Relaxed structures from a DFT study of a Si vacancy near the interface of pseudomorphic Si0.5Ge0.5 on Si(001)

They can include metastable forms and reference structures, such as a clean host or a free molecule. Learned potentials proposed many of the starting structures, and made any amorphous part.

A periodic cell (Ge60Si179, net moment 2 μB), relaxed in HSE06:
239
Lattice="12.174 0 0 0 12.174 0 0 0 33.1968" pbc="T T T"
Ge 7.894 0.586 0.684
Si 11.578 1.807 0.666
Si 3.031 3.011 0.722
Si 6.661 4.257 0.664
Ge 10.334 5.46 0.656
Ge 1.821 6.658 0.703
Si 5.45 7.958 0.675
Ge 9.102 9.152 0.692
Ge 0.611 10.295 0.685
Si 4.252 11.563 0.716
Ge 6.064 6.106 2.044
Ge 0.015 0.01 2.103
Si 3.643 1.2 2.105
Ge 7.24 2.447 2.105
Ge 10.989 3.62 2.093
Si 2.404 4.807 2.104
Ge 9.78 7.31 2.123
Si 1.22 8.488 2.115
Si 4.884 9.758 2.087
Si 8.469 10.954 2.121
Si 1.854 0.612 3.509
Si 5.433 1.788 3.514
Ge 9.118 3.041 3.52
Si 0.618 4.256 3.516
Ge 4.22 5.473 3.494
Ge 7.89 6.73 3.522
Si 11.631 7.877 3.514
Ge 3.048 9.149 3.503
Si 6.671 10.363 3.506
Ge 10.307 11.555 3.505
Si 6.075 0 4.898
Ge 1.219 2.429 4.942
Ge 4.856 3.619 4.942
Si 0.02 6.066 4.886
Si 3.641 7.307 4.898
Si 7.28 8.567 4.893
Ge 10.991 9.702 4.906
Si 2.463 11.008 4.902
Ge 9.719 1.214 4.994
Ge 8.491 4.876 4.965
Si 7.841 0.624 6.33
Ge 10.391 5.484 6.349
Ge 1.839 6.667 6.314
Ge 5.468 7.91 6.289
Ge 9.117 9.097 6.323
Ge 0.642 10.431 6.337
Si 4.261 11.606 6.277
Si 11.572 1.823 6.38
Si 3.031 3.063 6.368
Si 6.679 4.224 6.357
Si 7.26 2.424 7.722
Si 10.993 3.636 7.732
Ge 1.202 8.535 7.741
Ge 4.851 9.789 7.701
Ge 8.552 10.999 7.726
Si 0.011 0.054 7.794
Ge 3.658 1.226 7.75
Si 2.462 4.86 7.754
Ge 6.08 6.06 7.757
Si 9.72 7.288 7.762
Ge 9.129 3.029 9.086
Si 7.921 6.707 9.128
Si 10.384 11.564 9.147
Si 1.822 0.642 9.174
Si 5.484 1.883 9.155
Ge 0.63 4.254 9.169
Si 4.243 5.458 9.16
Ge 11.526 7.918 9.189
Ge 3.035 9.17 9.185
Ge 6.7 10.385 9.154
Si 4.837 3.66 10.549
Ge 8.518 4.888 10.527
Si 2.407 11.02 10.546
Ge 6.115 0.083 10.585
Ge 9.747 1.199 10.562
Si 1.278 2.44 10.593
Si 0.04 6.096 10.577
Ge 3.662 7.283 10.593
Ge 7.318 8.515 10.569
Si 10.921 9.773 10.563
Si 7.943 0.642 12.021
Ge 11.614 1.825 11.987
Si 3.063 3.084 11.986
Ge 6.67 4.245 11.97
Ge 10.373 5.517 11.96
Si 1.825 6.661 11.987
Si 5.498 7.906 11.978
Si 9.128 9.21 11.965
Ge 0.593 10.386 11.95
Ge 4.221 11.63 11.962
Si 3.66 1.287 13.369
Si 7.344 2.447 13.39
Ge 10.97 3.679 13.423
Si 2.455 4.892 13.398
Ge 6.065 6.107 13.431
Ge 9.695 7.374 13.379
Ge 1.224 8.511 13.365
Ge 4.9 9.753 13.35
Si 8.569 11.005 13.37
Si 0 12.172 13.409
Ge 1.848 0.637 14.768
Ge 5.493 1.862 14.794
Si 9.109 3.092 14.792
Si 0.65 4.305 14.775
Si 4.234 5.513 14.845
Si 7.91 6.704 14.812
Ge 11.537 7.983 14.829
Ge 3.083 9.1 14.812
Ge 6.743 10.411 14.788
Si 10.365 11.582 14.772
Si 6.098 0.036 16.219
Ge 9.734 1.243 16.172
Ge 1.235 2.495 16.205
Si 4.876 3.706 16.194
Si 8.528 4.901 16.172
Ge 0.024 6.101 16.208
Ge 7.322 8.536 16.228
Si 10.939 9.824 16.224
Ge 2.477 10.968 16.228
Si 3.7 7.326 16.273
Si 6.701 4.322 17.54
Si 7.902 0.634 17.587
Si 11.568 1.855 17.583
Si 3.094 3.085 17.59
Si 10.329 5.486 17.57
Si 1.863 6.728 17.6
Si 9.144 9.186 17.62
Si 0.605 10.372 17.578
Si 4.319 11.602 17.622
Si 5.498 8.016 17.686
Si 0.036 0.029 18.922
Si 7.3 2.486 18.906
Si 10.945 3.671 18.936
Si 2.449 4.891 18.945
Si 6.098 6.125 18.945
Si 9.759 7.33 18.932
Si 1.242 8.554 18.938
Si 3.686 1.25 18.95
Si 8.515 11.016 18.995
Si 4.969 9.902 19.118
Si 1.85 0.625 20.288
Si 5.508 1.873 20.278
Si 9.117 3.059 20.28
Si 0.608 4.269 20.281
Si 4.268 5.499 20.295
Si 7.92 6.746 20.291
Si 11.59 7.919 20.293
Si 3.068 9.172 20.308
Si 10.396 11.583 20.267
Si 6.809 10.632 20.606
Si 9.672 1.185 21.608
Si 1.18 2.428 21.635
Si 4.848 3.655 21.641
Si 8.504 4.888 21.639
Si 0.001 6.084 21.647
Si 10.956 9.74 21.64
Si 3.655 7.322 21.65
Si 7.315 8.574 21.68
Si 2.437 10.975 21.659
Si 7.727 0.34 22.684
Si 11.511 1.794 22.982
Si 3.016 3.026 22.99
Si 6.681 4.224 22.985
Si 10.343 5.453 22.994
Si 1.827 6.688 23.001
Si 5.487 7.896 23.007
Si 9.16 9.078 23.024
Si 0.603 10.341 23.003
Si 4.258 11.536 23.017
Si 7.223 2.255 24.171
Si 3.628 1.193 24.339
Si 10.925 3.614 24.341
Si 8.472 10.922 24.291
Si 12.142 12.158 24.347
Si 2.415 4.849 24.352
Si 6.078 6.05 24.355
Si 9.747 7.256 24.373
Si 1.207 8.509 24.357
Si 4.856 9.713 24.361
Si 9.056 2.935 25.605
Si 1.797 0.591 25.701
Si 5.463 1.786 25.673
Si 0.58 4.236 25.703
Si 4.245 5.451 25.709
Si 7.901 6.657 25.711
Si 11.561 7.888 25.722
Si 3.027 9.107 25.717
Si 6.685 10.314 25.703
Si 10.298 11.55 25.676
Si 9.706 1.189 27.048
Si 4.866 3.615 27.047
Si 8.483 4.783 27.012
Si 10.92 9.725 27.05
Si 1.198 2.418 27.063
Si 12.158 6.057 27.073
Si 3.631 7.275 27.068
Si 7.29 8.488 27.065
Si 2.415 10.942 27.058
Si 6.068 12.145 27.051
Si 7.886 0.583 28.418
Si 11.541 1.805 28.41
Si 3.036 3.019 28.413
Si 6.68 4.223 28.419
Si 10.312 5.421 28.392
Si 1.809 6.67 28.433
Si 5.459 7.883 28.419
Si 9.107 9.106 28.425
Si 0.582 10.337 28.407
Si 4.243 11.546 28.416
Si 3.637 1.198 29.78
Si 7.283 2.403 29.79
Si 10.941 3.625 29.78
Si 2.433 4.846 29.783
Si 6.069 6.055 29.775
Si 9.708 7.26 29.761
Si 1.196 8.513 29.772
Si 4.851 9.714 29.768
Si 8.501 10.939 29.784
Si 12.164 12.16 29.776
Si 1.819 0.59 31.149
Si 9.115 3.016 31.142
Si 0.606 4.231 31.134
Si 7.884 6.674 31.139
Si 11.539 7.889 31.114
Si 3.029 9.118 31.135
Si 6.666 10.332 31.136
Si 10.338 11.555 31.131
Si 5.45 1.81 31.153
Si 4.25 5.46 31.154
Si 9.755 1.204 32.505
Si 1.224 2.418 32.517
Si 4.835 3.632 32.527
Si 8.473 4.837 32.489
Si 12.17 6.072 32.464
Si 3.657 7.305 32.502
Si 7.265 8.507 32.494
Si 10.939 9.723 32.472
Si 2.459 10.943 32.511
Si 6.042 12.149 32.501

A periodic cell (Ge60Si179, charge -1, net moment 1 μB), relaxed in HSE06:
239
Lattice="12.174 0 0 0 12.174 0 0 0 33.1968" pbc="T T T"
Ge 7.89 0.591 0.68
Si 11.573 1.812 0.662
Si 3.026 3.015 0.716
Si 6.655 4.263 0.658
Ge 10.327 5.466 0.651
Ge 1.814 6.663 0.697
Si 5.442 7.965 0.668
Ge 9.096 9.158 0.688
Ge 0.606 10.3 0.68
Si 4.246 11.568 0.711
Ge 6.06 6.112 2.039
Ge 0.013 0.014 2.101
Si 3.64 1.204 2.102
Ge 7.237 2.452 2.101
Ge 10.986 3.625 2.09
Si 2.401 4.811 2.1
Ge 9.776 7.315 2.12
Si 1.216 8.491 2.112
Si 4.881 9.763 2.085
Si 8.466 10.959 2.12
Si 1.854 0.612 3.509
Si 5.433 1.788 3.513
Ge 9.118 3.042 3.519
Si 0.618 4.257 3.516
Ge 4.219 5.473 3.493
Ge 7.888 6.731 3.521
Si 11.629 7.877 3.514
Ge 3.047 9.148 3.503
Si 6.67 10.362 3.506
Ge 10.307 11.555 3.506
Si 6.077 -0.001 4.9
Ge 1.221 2.428 4.944
Ge 4.859 3.619 4.944
Si 0.023 6.065 4.888
Si 3.644 7.306 4.901
Si 7.282 8.567 4.896
Ge 10.993 9.701 4.908
Si 2.465 11.007 4.904
Ge 9.721 1.214 4.996
Ge 8.494 4.876 4.967
Si 7.846 0.619 6.335
Ge 1.844 6.662 6.318
Ge 5.473 7.904 6.295
Ge 9.121 9.091 6.329
Ge 0.646 10.426 6.342
Si 4.266 11.601 6.28
Si 11.576 1.819 6.384
Si 3.036 3.059 6.372
Si 6.685 4.219 6.361
Ge 10.396 5.48 6.355
Si 7.269 2.418 7.728
Si 11.001 3.631 7.74
Ge 1.209 8.529 7.749
Ge 4.857 9.784 7.708
Ge 8.559 10.994 7.734
Si 0.017 0.048 7.8
Ge 3.665 1.221 7.754
Si 2.47 4.854 7.76
Ge 6.091 6.053 7.766
Si 9.727 7.283 7.771
Ge 9.139 3.019 9.096
Si 7.934 6.695 9.142
Si 1.831 0.632 9.18
Si 5.494 1.872 9.161
Ge 0.641 4.246 9.179
Si 4.254 5.447 9.168
Ge 11.535 7.909 9.202
Ge 3.043 9.159 9.196
Ge 6.708 10.374 9.164
Si 10.394 11.555 9.158
Ge 8.537 4.875 10.545
Ge 6.126 0.072 10.595
Ge 9.76 1.189 10.576
Si 1.29 2.429 10.602
Si 4.85 3.648 10.556
Si 0.054 6.087 10.592
Ge 3.677 7.27 10.603
Ge 7.329 8.503 10.583
Si 10.932 9.764 10.578
Si 2.418 11.011 10.555
Si 7.955 0.627 12.034
Ge 11.631 1.811 12.004
Si 3.079 3.066 11.995
Ge 6.684 4.227 11.982
Ge 10.397 5.495 11.984
Si 1.843 6.648 12.001
Si 5.51 7.89 11.995
Si 9.14 9.195 11.98
Ge 0.607 10.378 11.966
Ge 4.233 11.615 11.974
Si 3.677 1.271 13.384
Si 7.358 2.43 13.407
Si 2.471 4.871 13.408
Ge 6.077 6.085 13.445
Ge 9.71 7.355 13.393
Ge 1.252 8.503 13.377
Ge 4.915 9.741 13.368
Si 8.583 10.991 13.385
Si 0.018 12.162 13.432
Ge 11 3.657 13.457
Ge 1.872 0.622 14.794
Ge 5.509 1.84 14.815
Si 9.126 3.068 14.811
Si 0.693 4.27 14.814
Si 7.925 6.676 14.825
Ge 11.565 7.965 14.828
Ge 3.103 9.097 14.841
Ge 6.76 10.397 14.807
Si 10.379 11.569 14.79
Si 4.244 5.483 14.858
Si 6.119 0.02 16.249
Ge 9.743 1.224 16.203
Si 4.889 3.68 16.218
Si 8.536 4.872 16.194
Ge 0.045 6.086 16.212
Ge 7.337 8.509 16.232
Si 10.969 9.801 16.222
Ge 1.299 2.465 16.268
Si 3.714 7.299 16.276
Ge 2.512 10.97 16.272
Si 7.913 0.616 17.631
Si 11.592 1.839 17.599
Si 6.71 4.277 17.567
Si 10.35 5.47 17.568
Si 1.879 6.71 17.609
Si 9.174 9.159 17.604
Si 0.62 10.362 17.592
Si 3.173 3.025 17.686
Si 5.508 7.983 17.683
Si 4.358 11.597 17.682
Si 0.055 0.019 18.944
Si 10.971 3.665 18.936
Si 6.108 6.096 18.942
Si 9.773 7.307 18.928
Si 1.257 8.541 18.949
Si 7.284 2.458 18.969
Si 2.47 4.876 18.958
Si 8.528 10.954 18.986
Si 3.842 1.22 19.118
Si 5.011 9.851 19.118
Si 1.881 0.626 20.303
Si 9.141 3.051 20.265
Si 0.622 4.264 20.289
Si 4.277 5.504 20.304
Si 7.94 6.687 20.282
Si 11.595 7.913 20.294
Si 3.085 9.172 20.311
Si 10.387 11.574 20.268
Si 5.703 1.75 20.597
Si 6.836 10.545 20.601
Si 9.585 1.164 21.589
Si 1.157 2.417 21.646
Si 4.855 3.671 21.641
Si 8.505 4.854 21.641
Si -0.001 6.081 21.649
Si 7.333 8.503 21.636
Si 10.948 9.736 21.639
Si 3.655 7.324 21.654
Si 2.441 10.973 21.667
Si 7.42 0.432 22.413
Si 11.446 1.788 22.963
Si 3.005 3.043 22.985
Si 6.665 4.264 23.008
Si 10.332 5.466 22.992
Si 1.822 6.696 23.001
Si 5.493 7.913 22.995
Si 9.128 9.107 23.009
Si 0.593 10.347 23
Si 4.257 11.572 23.019
Si 7.208 2.271 24.135
Si 8.358 11.023 24.14
Si 3.61 1.216 24.343
Si 10.903 3.62 24.335
Si 4.854 9.734 24.344
Si 12.106 12.168 24.334
Si 2.404 4.859 24.353
Si 6.07 6.087 24.363
Si 9.73 7.286 24.36
Si 1.193 8.518 24.353
Si 9.022 2.954 25.589
Si 10.209 11.568 25.595
Si 1.768 0.606 25.687
Si 5.458 1.816 25.66
Si 0.562 4.246 25.695
Si 4.235 5.467 25.706
Si 7.895 6.683 25.712
Si 11.542 7.905 25.714
Si 3.019 9.124 25.698
Si 6.686 10.345 25.667
Si 9.683 1.198 27.015
Si 4.852 3.63 27.045
Si 8.472 4.8 27.003
Si 7.28 8.522 27.047
Si 10.877 9.76 27.004
Si 2.398 10.957 27.041
Si 6.054 12.164 27.029
Si 1.181 2.43 27.058
Si 12.141 6.071 27.064
Si 3.619 7.293 27.059
Si 7.871 0.597 28.4
Si 11.516 1.811 28.391
Si 3.02 3.033 28.406
Si 6.668 4.239 28.412
Si 10.297 5.436 28.386
Si 1.795 6.685 28.421
Si 5.451 7.903 28.404
Si 9.095 9.126 28.412
Si 0.551 10.355 28.374
Si 4.23 11.561 28.399
Si 3.626 1.209 29.77
Si 7.273 2.414 29.779
Si 10.927 3.632 29.768
Si 2.419 4.86 29.775
Si 6.058 6.073 29.765
Si 9.697 7.277 29.75
Si 1.174 8.533 29.751
Si 4.839 9.731 29.756
Si 8.489 10.956 29.773
Si 12.15 12.171 29.761
Si 1.807 0.597 31.137
Si 5.441 1.82 31.144
Si 9.105 3.025 31.134
Si 0.594 4.238 31.125
Si 4.24 5.472 31.145
Si 7.875 6.687 31.131
Si 11.528 7.901 31.106
Si 3.013 9.13 31.118
Si 6.656 10.343 31.126
Si 10.328 11.565 31.122
Si 9.749 1.213 32.5
Si 1.217 2.425 32.509
Si 4.828 3.642 32.519
Si 8.465 4.847 32.481
Si 12.161 6.081 32.456
Si 3.645 7.317 32.491
Si 7.257 8.518 32.487
Si 10.931 9.733 32.466
Si 2.451 10.952 32.502
Si 6.035 12.158 32.495

A periodic cell (Ge60Si179, charge -1, net moment 1 μB), relaxed in HSE06:
239
Lattice="12.174 0 0 0 12.174 0 0 0 33.1968" pbc="T T T"
Ge 7.903 0.584 0.678
Si 11.588 1.805 0.657
Si 3.04 3.011 0.712
Si 6.669 4.255 0.659
Ge 10.342 5.457 0.65
Ge 1.831 6.655 0.694
Si 5.464 7.956 0.671
Ge 9.112 9.149 0.685
Ge 0.619 10.289 0.672
Si 4.261 11.562 0.708
Ge 6.074 6.104 2.043
Ge 0.024 0.005 2.093
Si 3.651 1.199 2.099
Ge 7.248 2.444 2.101
Ge 10.998 3.616 2.088
Si 2.412 4.805 2.099
Ge 9.789 7.307 2.118
Si 1.229 8.484 2.108
Si 4.893 9.757 2.082
Si 8.478 10.951 2.116
Si 1.862 0.608 3.503
Si 5.441 1.785 3.512
Ge 9.127 3.038 3.518
Si 0.627 4.252 3.514
Ge 4.228 5.47 3.492
Ge 7.9 6.726 3.521
Si 11.64 7.873 3.511
Ge 3.057 9.145 3.499
Si 6.68 10.359 3.504
Ge 10.317 11.551 3.502
Ge 1.226 2.423 4.941
Ge 4.863 3.616 4.942
Si 0.029 6.062 4.885
Si 3.649 7.303 4.898
Si 7.288 8.564 4.894
Ge 10.999 9.698 4.905
Si 2.471 11.004 4.901
Si 6.082 12.17 4.898
Ge 9.727 1.209 4.993
Ge 8.5 4.872 4.966
Si 7.849 0.619 6.332
Ge 1.848 6.662 6.317
Ge 5.476 7.905 6.292
Ge 9.126 9.092 6.325
Ge 0.651 10.426 6.339
Si 4.269 11.601 6.279
Si 11.58 1.818 6.382
Si 3.038 3.058 6.37
Si 6.688 4.22 6.359
Ge 10.4 5.48 6.352
Si 7.268 2.419 7.726
Si 11.001 3.631 7.736
Ge 1.21 8.53 7.747
Ge 4.858 9.784 7.707
Ge 8.559 10.994 7.731
Si 0.018 0.048 7.798
Ge 3.665 1.22 7.755
Si 2.47 4.854 7.758
Ge 6.088 6.055 7.763
Si 9.727 7.284 7.768
Ge 9.136 3.023 9.091
Si 7.93 6.701 9.136
Si 1.829 0.634 9.18
Si 5.492 1.877 9.161
Ge 0.638 4.248 9.176
Si 4.251 5.451 9.167
Ge 11.534 7.912 9.198
Ge 3.042 9.163 9.195
Ge 6.707 10.38 9.162
Si 10.391 11.558 9.154
Ge 8.528 4.882 10.537
Ge 6.121 0.077 10.594
Ge 9.754 1.194 10.571
Si 1.284 2.432 10.601
Si 4.845 3.654 10.557
Si 0.049 6.089 10.587
Ge 3.67 7.275 10.604
Ge 7.324 8.509 10.58
Si 10.927 9.767 10.573
Si 2.412 11.013 10.557
Si 7.95 0.636 12.031
Ge 11.62 1.819 11.999
Si 3.07 3.074 11.994
Ge 6.678 4.238 11.98
Ge 10.384 5.507 11.974
Si 1.833 6.653 12
Si 5.504 7.9 11.992
Si 9.134 9.203 11.978
Ge 0.597 10.379 11.964
Ge 4.226 11.624 11.975
Si 3.665 1.281 13.385
Si 7.351 2.441 13.404
Ge 10.979 3.67 13.443
Si 2.461 4.878 13.41
Ge 6.074 6.098 13.444
Ge 9.7 7.364 13.392
Ge 1.229 8.502 13.38
Ge 4.905 9.748 13.366
Si 8.576 11 13.381
Si 0.003 12.168 13.424
Ge 1.851 0.635 14.785
Ge 5.502 1.855 14.811
Si 9.115 3.083 14.812
Si 0.66 4.293 14.8
Si 7.92 6.69 14.831
Ge 11.542 7.972 14.844
Ge 3.085 9.1 14.829
Ge 6.753 10.406 14.801
Si 10.368 11.579 14.79
Si 4.241 5.495 14.853
Si 6.111 0.031 16.237
Ge 9.736 1.238 16.2
Ge 1.245 2.485 16.24
Si 4.891 3.698 16.217
Si 8.53 4.885 16.2
Ge 0.018 6.088 16.229
Ge 7.335 8.528 16.237
Si 10.948 9.816 16.236
Si 3.699 7.308 16.268
Ge 2.475 10.971 16.251
Si 7.905 0.63 17.622
Si 11.57 1.849 17.617
Si 3.113 3.074 17.619
Si 6.714 4.296 17.582
Si 10.33 5.462 17.606
Si 1.862 6.729 17.605
Si 9.158 9.182 17.634
Si 0.598 10.379 17.606
Si 4.327 11.599 17.634
Si 5.498 7.988 17.667
Si 2.443 4.896 18.95
Si 9.765 7.321 18.946
Si 0.015 0.026 18.969
Si 3.711 1.242 18.986
Si 7.315 2.472 18.971
Si 10.927 3.642 18.99
Si 6.107 6.122 18.955
Si 1.245 8.555 18.951
Si 8.54 11.005 19.013
Si 4.966 9.856 19.081
Si 1.857 0.633 20.299
Si 0.61 4.265 20.296
Si 4.253 5.538 20.291
Si 7.93 6.736 20.311
Si 11.597 7.917 20.304
Si 3.073 9.187 20.315
Si 5.518 1.874 20.376
Si 9.131 2.974 20.386
Si 10.374 11.61 20.35
Si 6.79 10.565 20.539
Si 4.832 3.722 21.636
Si 8.509 4.869 21.648
Si 1.208 2.436 21.65
Si 0.005 6.084 21.658
Si 3.659 7.346 21.66
Si 7.347 8.573 21.69
Si 10.983 9.741 21.653
Si 2.481 11.003 21.672
Si 9.612 1.105 21.82
Si 6.279 0.351 22.046
Si 11.543 1.786 22.973
Si 3.03 3.047 23.005
Si 6.67 4.232 22.985
Si 10.343 5.458 23.002
Si 1.832 6.701 23.006
Si 5.499 7.925 23.008
Si 9.173 9.153 23.05
Si 0.639 10.36 23.01
Si 4.31 11.625 23.042
Si 7.126 2.126 23.985
Si 8.537 11.119 24.165
Si 10.92 3.597 24.326
Si 3.585 1.218 24.391
Si 2.409 4.861 24.358
Si 6.08 6.068 24.352
Si 9.752 7.286 24.358
Si 1.226 8.523 24.362
Si 4.897 9.758 24.365
Si 12.155 12.163 24.367
Si 9.002 2.848 25.488
Si 6.785 10.373 25.623
Si 1.781 0.596 25.734
Si 5.466 1.793 25.652
Si 0.568 4.234 25.701
Si 4.248 5.462 25.705
Si 7.914 6.662 25.698
Si 11.572 7.893 25.716
Si 3.06 9.128 25.706
Si 10.306 11.513 25.664
Si 8.477 4.734 26.938
Si 9.709 1.174 27.005
Si 4.876 3.621 27.033
Si 7.311 8.523 27.022
Si 6.088 12.145 27.02
Si 1.192 2.428 27.075
Si 12.162 6.058 27.065
Si 3.646 7.292 27.06
Si 10.947 9.722 27.055
Si 2.43 10.944 27.068
Si 7.898 0.585 28.395
Si 11.526 1.809 28.396
Si 3.046 3.023 28.404
Si 6.694 4.222 28.395
Si 10.3 5.399 28.351
Si 1.819 6.676 28.421
Si 5.487 7.899 28.394
Si 9.12 9.106 28.409
Si 0.601 10.33 28.414
Si 4.27 11.548 28.402
Si 9.708 7.245 29.732
Si 3.651 1.197 29.767
Si 7.294 2.402 29.772
Si 10.941 3.626 29.768
Si 2.445 4.851 29.771
Si 6.086 6.061 29.75
Si 1.21 8.509 29.775
Si 4.867 9.716 29.758
Si 8.511 10.94 29.767
Si 12.167 12.163 29.762
Si 1.827 0.591 31.134
Si 5.462 1.812 31.142
Si 9.12 3.016 31.133
Si 0.613 4.232 31.119
Si 4.267 5.463 31.137
Si 7.893 6.672 31.127
Si 11.54 7.877 31.096
Si 3.047 9.115 31.13
Si 6.68 10.332 31.127
Si 10.345 11.553 31.12
Si 9.763 1.202 32.496
Si 1.233 2.418 32.505
Si 4.846 3.634 32.515
Si 8.479 4.836 32.482
Si 0.003 6.069 32.455
Si 3.673 7.302 32.495
Si 7.276 8.505 32.485
Si 10.944 9.716 32.457
Si 2.468 10.944 32.499
Si 6.051 12.149 32.492
